DFT results

compound & space group & case & method & result \\
\hline
Nb$_2$S$_2$SeTe & - & 2D slab & DFT-PBEsol & formation energy -0.9 eV/atom \\
Nb$_3$V & Cmcm & [001] axis strained uniaxially by -1% & SevenNet-0 (machine-learned potential) & volume 17 Å³/atom \\
Cr$_5$Si & Cmmm & at a pressure of 5 GPa & N12 & calculated energy gap 0.0 eV \\
Cu$_2$Bi & P6$_3$/mmc & - & DFT-r2SCAN & average DOS within approximately ±0.2 eV of the Fermi level 0.369 states/eV per atom \\